{"formula": "CuMnNi2", "sg": "P4/mmm, No. 123", "xc": "r2SCAN+SOC", "magnetic anisotropy constant [MJ/m³]": -0.18, "magnetic anisotropy energy [meV per magnetic atom]": -0.017}
{"formula": "B4MnVW2", "sg": "Pmm2, No. 25", "xc": "r2SCAN+SOC", "magnetic anisotropy constant [MJ/m³]": 1.34, "magnetic anisotropy energy [meV per magnetic atom]": 0.64, "magnetic anisotropy field [T]": 8.3}
{"formula": "Co3Fe2Ni4", "sg": "C2/m, No. 12", "xc": "r2SCAN+SOC", "magnetic anisotropy constant [MJ/m³]": 0.072, "magnetic anisotropy energy [meV per magnetic atom]": 0.0049, "magnetic anisotropy field [T]": 0.11, "magnetic hardness parameter": 0.18, "bound on the energy product [kJ/m³]": 134}
{"formula": "Fe2MoPt8", "sg": "C2/m, No. 12", "xc": "r2SCAN+SOC", "magnetic anisotropy constant [MJ/m³]": 1.27, "magnetic anisotropy energy [meV per magnetic atom]": 0.65, "magnetic anisotropy field [T]": 5.4, "magnetic hardness parameter": 2.15, "bound on the energy product [kJ/m³]": 69}
{"formula": "NiPt5", "sg": "P-62m, No. 189", "xc": "r2SCAN+SOC", "magnetic anisotropy constant [MJ/m³]": -6.95, "magnetic anisotropy energy [meV per magnetic atom]": -3.9}
{"formula": "CoRh2Sc4Zn", "sg": "R-3m, No. 166", "xc": "r2SCAN+SOC", "magnetic anisotropy constant [MJ/m³]": 0.0013, "magnetic anisotropy energy [meV per magnetic atom]": 0.0011}
{"formula": "CrCsO7V2", "sg": "P2/c, No. 13", "xc": "r2SCAN+SOC", "magnetic anisotropy constant [MJ/m³]": 0.029, "magnetic anisotropy energy [meV per magnetic atom]": 0.026}
{"formula": "hexagonal manganese antimonide", "xc": "r2SCAN+SOC", "magnetic anisotropy constant [MJ/m³]": -0.27, "magnetic anisotropy energy [meV per magnetic atom]": -0.072}
{"formula": "Nb3VS6", "sg": "P6322", "xc": "r2SCAN+SOC", "magnetic anisotropy constant [MJ/m³]": -0.020, "magnetic anisotropy energy [meV per magnetic atom]": -0.022}
{"formula": "GeMn2O6Zn", "sg": "R3, No. 146", "xc": "r2SCAN+SOC", "magnetic anisotropy constant [MJ/m³]": 0.088, "magnetic anisotropy energy [meV per magnetic atom]": 0.028}
{"formula": "A-site-ordered spinel Cr4FeLiO8", "xc": "r2SCAN+SOC", "magnetic anisotropy constant [MJ/m³]": -0.40}
{"formula": "Fe7Ga", "sg": "I4/mmm, No. 139", "observed": "Fe0.875Ga0.125 (alloy, Im-3m): magnetic anisotropy constant 0.055 MJ/m³ (single crystal)", "xc": "r2SCAN+SOC", "magnetic anisotropy constant [MJ/m³]": 0.45, "magnetic anisotropy energy [meV per magnetic atom]": 0.038, "magnetic anisotropy field [T]": 0.52, "magnetic hardness parameter": 0.34, "bound on the energy product [kJ/m³]": 692}
{"formula": "Cu2NiPt3", "sg": "P4/mmm, No. 123", "xc": "r2SCAN+SOC", "magnetic anisotropy constant [MJ/m³]": -4.69, "magnetic anisotropy energy [meV per magnetic atom]": -2.3}
{"formula": "Al3CoCu2", "sg": "P4/mmm, No. 123", "xc": "r2SCAN+SOC", "magnetic anisotropy constant [MJ/m³]": -0.013, "magnetic anisotropy energy [meV per magnetic atom]": -0.0062}
{"formula": "As2MnZr6", "sg": "P-62m, No. 189", "xc": "r2SCAN+SOC", "magnetic anisotropy constant [MJ/m³]": 0.13, "magnetic anisotropy energy [meV per magnetic atom]": 0.14}
{"formula": "MnNiPdPt", "sg": "Pmmm", "xc": "r2SCAN+SOC", "magnetic anisotropy constant [MJ/m³]": 0.22, "magnetic anisotropy energy [meV per magnetic atom]": 0.038}
{"formula": "Mn5Pd4Pt", "sg": "Pmmm, No. 47", "xc": "r2SCAN+SOC", "magnetic anisotropy constant [MJ/m³]": 0.21, "magnetic anisotropy energy [meV per magnetic atom]": 0.039}
{"formula": "CoIr6Rh", "sg": "P4/mmm, No. 123", "xc": "r2SCAN+SOC", "magnetic anisotropy constant [MJ/m³]": 0.21, "magnetic anisotropy energy [meV per magnetic atom]": 0.15}
{"formula": "Co3Ni2Y", "sg": "P6/mmm, No. 191", "xc": "r2SCAN+SOC", "magnetic anisotropy constant [MJ/m³]": 2.64, "magnetic anisotropy energy [meV per magnetic atom]": 0.27, "magnetic anisotropy field [T]": 8.0, "magnetic hardness parameter": 2.20, "bound on the energy product [kJ/m³]": 136}
{"formula": "Mn2ScSi2", "sg": "I4/mmm, No. 139", "xc": "r2SCAN+SOC", "magnetic anisotropy constant [MJ/m³]": 1.04, "magnetic anisotropy energy [meV per magnetic atom]": 0.24}
{"formula": "Ni3Pt3Sc2", "sg": "Pmmm, No. 47", "xc": "r2SCAN+SOC", "magnetic anisotropy constant [MJ/m³]": 0.074, "magnetic anisotropy energy [meV per magnetic atom]": 0.017}
{"formula": "CoY2Zn", "sg": "P4/mmm, No. 123", "xc": "r2SCAN+SOC", "magnetic anisotropy constant [MJ/m³]": -0.059, "magnetic anisotropy energy [meV per magnetic atom]": -0.031}
{"formula": "VFeCoNi", "sg": "Pmmm", "xc": "r2SCAN+SOC", "magnetic anisotropy constant [MJ/m³]": 0.27, "magnetic anisotropy energy [meV per magnetic atom]": 0.026, "magnetic anisotropy field [T]": 1.4, "magnetic hardness parameter": 1.22, "bound on the energy product [kJ/m³]": 46}
{"formula": "Al2Co9Nb", "sg": "P4/mmm, No. 123", "xc": "r2SCAN+SOC", "magnetic anisotropy constant [MJ/m³]": -0.65, "magnetic anisotropy energy [meV per magnetic atom]": -0.064}
{"formula": "Co2Ni4Zr", "sg": "I4/mmm, No. 139", "xc": "r2SCAN+SOC", "magnetic anisotropy constant [MJ/m³]": -0.41, "magnetic anisotropy energy [meV per magnetic atom]": -0.11}
{"formula": "FeCuSb2", "sg": "P-3m1", "xc": "r2SCAN+SOC", "magnetic anisotropy constant [MJ/m³]": 0.74, "magnetic anisotropy energy [meV per magnetic atom]": 0.36}
{"formula": "CoPZr4", "sg": "P4/mcc, No. 124", "xc": "r2SCAN+SOC", "magnetic anisotropy constant [MJ/m³]": -0.48, "magnetic anisotropy energy [meV per magnetic atom]": -0.33}
{"formula": "CdCl6CsV", "sg": "C2, No. 5", "xc": "r2SCAN+SOC", "magnetic anisotropy constant [MJ/m³]": 0.0022, "magnetic anisotropy energy [meV per magnetic atom]": 0.0038}
{"formula": "Fe8InNb3", "sg": "P3m1, No. 156", "xc": "r2SCAN+SOC", "magnetic anisotropy constant [MJ/m³]": -0.12, "magnetic anisotropy energy [meV per magnetic atom]": -0.015}
{"formula": "Cl6RuTl2", "sg": "I4/mmm, No. 139", "xc": "r2SCAN+SOC", "magnetic anisotropy constant [MJ/m³]": -4.27, "magnetic anisotropy energy [meV per magnetic atom]": -6.0}
{"formula": "V2Zn", "sg": "P21/m, No. 11", "xc": "r2SCAN+SOC", "magnetic anisotropy constant [MJ/m³]": 0.085, "magnetic anisotropy energy [meV per magnetic atom]": 0.022, "magnetic anisotropy field [T]": 0.62, "magnetic hardness parameter": 0.95, "bound on the energy product [kJ/m³]": 24}
{"formula": "CsOS2V2", "sg": "P4/mmm, No. 123", "xc": "r2SCAN+SOC", "magnetic anisotropy constant [MJ/m³]": -0.056, "magnetic anisotropy energy [meV per magnetic atom]": -0.021}